First-principles data

TlH2AsO4 [I-42d, no. 122] / r²SCAN / energy offset between the first and second valence bands: 0.22 eV
VMnRuGa [P4mm, no. 99] / r²SCAN / real permittivity ε′ at 633 nm: 15 / imaginary dielectric function ε2(633 nm): 31
Ca2Ni4AlGe3 [P-4m2, no. 115] / r²SCAN / nickel 3d occupation number per atom: 8.9 / band center ε_3d − EF of occupied Ni states: -2.02 eV / aluminum 3p occupation number per atom: 2.4 / band center ε_3p − EF of occupied Al states: -3.40 eV / germanium 4s occupation number per atom: 1.5 / band center ε_4s − EF of occupied Ge states: -9.04 eV
Zr2Ti2In [I4/mmm, no. 139] / r²SCAN / ε2 at 0.5 eV excluding the intraband (Drude) term: 43 / ε2 at 0.75 eV excluding the intraband (Drude) term: 32 / ε2 at 1 eV excluding the intraband (Drude) term: 39 / ε2 at 1.25 eV excluding the intraband (Drude) term: 41 / ε2 at 1.5 eV excluding the intraband (Drude) term: 33 / ε2 at 2 eV excluding the intraband (Drude) term: 21
Ca2PtZn2 [C2/c, no. 15] / r²SCAN / reflectance at 450 nm: 47 % / reflectance at 550 nm: 62 % / reflectance at 633 nm: 67 % / reflectance at 650 nm: 67 %
InNbF5 [Imma] / r²SCAN / average electron effective mass: 5.90 m0
Ni8Si2B [C2/m, no. 12] / r²SCAN / Ni 3d PDOS at EF (states/eV/Ni atom): 0.64 / Si 3p PDOS at EF (states/eV/Si atom): 0.24 / B 2p PDOS at EF (states/eV/B atom): 0.24
GdAt3 [R-3, no. 148] / r2SCAN+rVV10 / electron density-of-states effective mass: 45 m0 / effective DOS Nc (T = 300 K): 7.7e+21 cm⁻³ / energy separation to the next conduction band of the same spin: 0.01 eV / mh*: 0.94 m0 / density-of-states mass md* for holes: 1.3 m0 / Nv at 300 K: 3.6e+19 cm⁻³
La2AgZn [Fm-3m, no. 225] / r²SCAN / absorption cross section per unit volume of a small sphere in water from 400 to 700 nm: 25 μm²/μm³ / absorption cross section per unit volume of a small sphere in water from 700 to 1350 nm: 6.3 μm²/μm³
Sc4Ir2PtZn [R-3m, no. 166] / r²SCAN / average volume per atom: 17.2 Å3/atom
BaSr2Ca [Pmmm] / r²SCAN / average volume per atom: 55.2 Å3/atom
K2Cr4O13 [Pc, no. 7] / r²SCAN / band-gap shift per unit pressure: -11.2 meV/GPa / calculated ∂Eg/∂(ln V): 0.18 eV / calculated V(∂Eg^dir/∂V): 0.09 eV / hydrostatic bulk modulus: 16.0 GPa